## YSrNaH6 [P3, no. 143]
derived from the RPA on formation and cohesion (on r2SCAN's orbitals) results
formation energy per hydrogen atom in the random phase approximation: -0.891 eV